Calculated properties

According to PBE0@PBE, a free-standing 2D crystal of Ge$_2$CO$_2$ (in-plane strain: -1.5%, biaxial) has an electron affinity (EA) of 4.9 eV.
At the DFT-PBEsol level, a free-standing 2D crystal of PtPdS$_4$ (in-plane strain: +1.5%, biaxial) shows an electron affinity (EA) of 5.2 eV.
According to hybrid DFT (HSE06), a sheet of PbSe (+1% uniaxial strain in its plane, at right angles to a shortest lattice vector, other dimensions held) has an electron affinity (EA) of 3.1 eV.
According to HSE06@PBE, a free-standing 2D crystal of Bi$_2$Se$_3$ has an electron affinity (EA) of 4.2 eV.
According to HSE06@PBE, a free-standing 2D crystal of ZrS$_2$ has an electron affinity (EA) of 4.8 eV.
According to DFT-PBEsol, a sheet of ZrTi2SnS8 (+2% biaxial strain in its plane) has an electron affinity (EA) of 5.9 eV.
At the DFT (r2SCAN) level, a free-standing 2D crystal of MoTe$_4$Br (+2% in-plane uniaxial strain perpendicular to the shortest lattice vector, other dimensions fixed) shows an electron affinity (EA) of 4.0 eV.
According to DFT-PBE, a free-standing 2D crystal of BiSbSe$_2$Te (in-plane strain: +3%, biaxial) has an electron affinity (EA) of 5.2 eV.